Simulation summary

formula & space group & functional & calculated electronic band gap [eV] \\
\hline
Ge$_4$O$_7$ & P2$_1$/c & DFT-r2SCAN & 2.23 \\